DFT results

DFT (r2SCAN) gives Sn2Ga2Mg3 in C2/m a volume of 23 Å³ per atom.

DFT (r2SCAN) gives Mg4Li10O9 in P4_2/nmc a volume of 9 Å³ per atom.

r2SCAN+rVV10 predicts that FeMnSe4 in P2/m has a volume of 20 Å³ per atom.

DFT (r2SCAN) gives Ru10FeNb5B4 in P4/m a volume of 13 Å³ per atom.

r2SCAN+rVV10 predicts that C10H12IN3O6S in P2_1/m has a volume of 10 Å³ per atom.

r2SCAN+U predicts that PuNpBa2O6 in C2/m has a volume of 17 Å³ per atom.

DFT (r2SCAN) predicts that SnPdCu2S4 in I-42m has a volume of 20 Å³ per atom.

DFT (r2SCAN) predicts that Ga8Zn2Pt in C2/m has a volume of 18 Å³ per atom.

DFT (r2SCAN) predicts that Ga2Zn7Ag3 in P2/m has a volume of 16 Å³ per atom.

DFT (r2SCAN) gives Zn2Au3Ca3 in Cmcm a volume of 22 Å³ per atom.

DFT (r2SCAN) predicts that GaNi3 in P6_3/mmc has a volume of 11 Å³ per atom.

DFT (r2SCAN) gives HfCoP in P21/m a volume of 13 Å³ per atom.